Q: What does r2SCAN+D3(BJ) give for hexagonal MgV4AlC2 [P-6m2, No. 187]?
A: The formation energy is -0.46 eV/atom.

Task: estimate the PET-OMat-S (machine-learned potential) result for Mg3DyY2ZnSi2 [Amm2].
Answer: formation energy -0.54 eV/atom

Q: What does r²SCAN give for Nb2VW9 [Immm]?
A: The formation energy is -0.06 eV/atom.

Q: What does SevenNet-0 (machine-learned potential) give for Pd7Cu4In [P-1]?
A: The formation energy is -0.18 eV/atom.

Task: estimate the r2SCAN+rVV10 result for trigonal VSnGe [P3_212, No. 153].
Answer: formation energy 0.02 eV/atom

Q: What does vdW-DF2 give for tetragonal Y5Bi4Se [I4/m, No. 87] (remark: doubtful: it includes the strain energy of another functional's geometry)?
A: The formation energy is -1.01 eV/atom.

Q: What does PBEsol+D3 give for Cs2MgI4 [I4/mmm] (remark: doubtful: it includes the strain energy of another functional's geometry)?
A: The formation energy is -1.82 eV/atom.

Q: What does PET-OMat-S (machine-learned potential) give for orthorhombic ordered MoS0.5Se1.5 [Pmn2_1, No. 31] (remark: doubtful: it includes the strain energy of another functional's geometry)?
A: The formation energy is -0.72 eV/atom.

Task: estimate the HSE result for MnGa [R-3m] (remark: doubtful: it includes the strain energy of another functional's geometry).
Answer: formation energy 0.03 eV/atom

Task: estimate the SevenNet-0 (machine-learned potential) result for ZnBi2O6 [P-31m].
Answer: formation energy -0.87 eV/atom

Task: estimate the r²SCAN result for Ti3Nb2 [I4/mmm].
Answer: formation energy 0.09 eV/atom

Task: estimate the DFT-LDA result for rhombohedral AgCu3Ni2Sn2 [R-3m, No. 166] (remark: doubtful: it includes the strain energy of another functional's geometry).
Answer: formation energy 0.02 eV/atom

Q: What does HSE give for tetragonal Ta3Mo2 [I4/mmm, No. 139] (remark: doubtful: it includes the strain energy of another functional's geometry)?
A: The formation energy is -0.19 eV/atom.

Task: estimate the r²SCAN result for BaSr3Pt8Ge2Sb6 [Fmm2].
Answer: formation energy -0.86 eV/atom

Task: estimate the HSE result for tetragonal ordered MgGe0.5Si0.5As2 [I-4, No. 82].
Answer: formation energy -0.39 eV/atom

Q: What does SevenNet-l3i5 (machine-learned potential) give for tetragonal MgAg2GeTe4 [I-42m, No. 121]?
A: The formation energy is -0.28 eV/atom.

Q: What does DFT-LDA give for TiMoCu [P4/nmm] (remark: doubtful: it includes the strain energy of another functional's geometry)?
A: The formation energy is -0.17 eV/atom.

Task: estimate the HSE result for cubic K2GeF6.
Answer: formation energy -2.87 eV/atom
Measurements on K2GeF6 (P-3m1) find a formation enthalpy of -2603 kJ/mol (298 K).

Q: What does r²SCAN give for tetragonal MnGe4Se5 [I4, No. 79] (remark: doubtful: it includes the strain energy of another functional's geometry)?
A: The formation energy is -0.28 eV/atom.

Q: What does TM give for monoclinic Sn5Se4 [P2_1/c, No. 14] (remark: doubtful: it includes the strain energy of another functional's geometry)?
A: The formation energy is -0.35 eV/atom.

Task: estimate the SevenNet-0 (machine-learned potential) result for Sn2SbTe3Se [C2].
Answer: formation energy -0.23 eV/atom

Q: What does r²SCAN give for rhombohedral Ga4BP4Sb [R3m, No. 160]?
A: The formation energy is -0.18 eV/atom.

Q: What does r²SCAN give for monoclinic NaMnSi2O6 [C2/c, No. 15]?
A: The formation energy is -2.67 eV/atom.

Q: What does GGA-PBEsol give for tetragonal TiSiC2 [P-4m2, No. 115]?
A: The formation energy is -0.04 eV/atom.

Task: estimate the GGA-PBEsol result for monoclinic AgZnInTe3 [Cm, No. 8].
Answer: formation energy -0.27 eV/atom

Task: estimate the MACE-MPA-0 (machine-learned potential) result for MgZnSe2 [Cm].
Answer: formation energy -0.98 eV/atom

Q: What does HSE give for triclinic ordered SbTeSe0.75S0.25 [P1, No. 1] (remark: doubtful: this method may have relaxed the cell to another structure than the given one)?
A: The formation energy is -0.14 eV/atom.

Q: What does optB86b-vdW give for monoclinic WTiSiGe3 [C2, No. 5] (remark: doubtful: it includes the strain energy of another functional's geometry)?
A: The formation energy is -0.21 eV/atom.

Q: What does HSE give for InAl4P5 [Cm] (remark: doubtful: it includes the strain energy of another functional's geometry)?
A: The formation energy is -0.64 eV/atom.

Task: estimate the SevenNet-l3i5 (machine-learned potential) result for tetragonal NbMo2 [I4/mmm, No. 139].
Answer: formation energy -0.11 eV/atom

Q: What does r²SCAN give for orthorhombic Ti4Cu2Al3Pt [Amm2, No. 38] (remark: doubtful: it includes the strain energy of another functional's geometry)?
A: The formation energy is -0.49 eV/atom.

Task: estimate the r²SCAN result for orthorhombic Ba3In2Sn3 [Cmcm, No. 63].
Answer: formation energy -0.70 eV/atom